Compound & Symmetry & Case & Method & Remark & Average electron effective mass [m_0] \\
\hline
Zn4Pb3S5Se2 & R3m, no. 160 & - & r²SCAN & - & 0.85 \\
BaAsBS4 & C2/m, no. 12 & - & GGA-PBEsol & - & 0.80 \\
Y2SSe2 & C2/m & - & rSCAN & doubtful & 0.43 \\
tetragonal beta-Bi2O3 & - & - & WC & - & 0.44 \\
Ga7N2P5 & I-4m2, no. 119 & uniaxial strain ∥ [001]: +1.5% & GGA-PBEsol & doubtful: the gap is so narrow that the bands may be inverted & 0.07 \\
C14H14N4O6 & P-1, no. 2 & at 0.5 GPa & r2SCAN+D3(BJ) & - & 4.00 \\
oxide argyrodite Li6PO5Br & - & (001) biaxial strain, ε = +1% & r²SCAN & - & 0.56 \\
barium tin bromide (Ba4SnBr10) & I4/m, no. 87 & - & GGA-PBEsol & - & 1.24 \\
lithium scandium niobium oxide (LiSc2NbO6) & P21/c, no. 14 & - & r2SCAN+D3(BJ) & - & 1.42 \\
LaYLu2O6 & P4/mmm & - & SCAN & - & 0.71 \\
C4H10N2O2 & Pnma, no. 62 & biaxially strained by +1.6% in the (100) plane, cell otherwise fixed & PBEsol+D3(BJ) & - & 2.42 \\
Sn2HfSSe5 & P3m1 & - & rev-vdW-DF2 & - & 0.39 \\
Al3Ga2BAs6 & Cm, no. 8 & - & r²SCAN & - & 0.20 \\
calcium palladium oxide (CaPdO3) & P63/mmc, no. 194 & - & mBJ & - & 1.28 \\
CaTiIrGa intermetallic & F-43m, no. 216 & - & HSE & - & 0.92 \\
Ag4Cl2IBr & I-4 & - & r²SCAN & - & 0.26 \\
barium lutetium selenide (Ba3Lu2Se6) & I4/mmm, no. 139 & - & r²SCAN & - & 0.84 \\
CsCl-type SrTe & - & - & DFT-LDA & - & 0.35 \\
rubidium telluride (RbTe) & P-62m, no. 189 & at 1 GPa & r²SCAN & - & 0.26 \\
Rb2LiAsF6 & Fm-3m & -2.4% uniaxial strain along [001] & GGA-PBEsol & doubtful & 1.37 \\
PF3 & Ama2, no. 40 & - & SG4 & - & 2.12 \\
barium strontium zirconium oxide (BaSrZr2O6) & Imm2, no. 44 & uniaxial strain ∥ [100]: -2% & rSCAN & - & 0.67 \\
AgC6F5 & Cmcm, no. 63 & +3.38% [001]/[100] shear strain & GLLB-SC & - & 1.66 \\
CdI2-type HfSe2 & - & uniaxial strain ∥ [0001]: +1.5% & r2SCAN+D3(BJ) & - & 0.48 \\